Compound, Functional, Remark, E_f(Mo_Rh) with respect to solid Mo and Rh [eV], Segregation energy relative to the equivalent site 3.7 Å below the surface (negative if this site is favored) [eV]
Rh(100) with one Rh atom 1.8 Å below the surface replaced by Mo, BEEF-vdW on rescaled rev-vdW-DF2 geometries, the same calculation in rev-vdW-DF2 missed its lab check on pure metals, -1.20, -0.43